formula, symmetry, system, theory, remark, result
rhombohedral Sr2AuCu, "R3m, rhombohedral", -, PBEsol, -, density of states within about 0.2 eV of the Fermi energy 0.576 states/eV per atom; polycrystalline shear modulus in the Voigt-Reuss-Hill approximation 10.72 GPa; VRH-averaged elastic modulus E 28.21 GPa; elastic stiffness coefficient c11 61.60 GPa; elastic stiffness coefficient c12 31.71 GPa; elastic stiffness coefficient c13 11.38 GPa
Sn2PbSi, P3m1, -, r2SCAN, -, mean atomic volume 32.6 Å³ per atom
Ba4SeTe3, Pmmm, -0.8% biaxial strain in the (001) plane, LDA, -, mean atomic volume 38.7 Å³ per atom
tetragonal ScZr4TiSi4, "P4/m, tetragonal", -, rev-vdW-DF2, -, density of states within about 0.2 eV of the Fermi energy 0.969 states/eV per atom
cubic ordered InSb0.25P0.75, "Pm-3m, cubic", -, HISS, "doubtful: the k-mesh, or the interpolation on it, may be too coarse", density of states within about 0.2 eV of the Fermi energy 0.330 states/eV per atom
Ti3InB, Pm-3m, -, optPBE-vdW, -, density of states within about 0.2 eV of the Fermi energy 0.753 states/eV per atom; polycrystalline shear modulus in the Voigt-Reuss-Hill approximation 88.95 GPa; VRH-averaged elastic modulus E 215.0 GPa; elastic stiffness coefficient c11 280.1 GPa; elastic stiffness coefficient c12 44.27 GPa; elastic stiffness coefficient c44 73.57 GPa
hexagonal ordered Ta0.5Nb0.5C, "P-6m2, hexagonal", -, HISS, -, lowest zone-center optical phonon frequency (negative if imaginary) 220.3 cm⁻¹
orthorhombic Al2Ga3N3O3, "Pmm2, orthorhombic", -, PBEsol, -, average electron effective mass 0.27 m0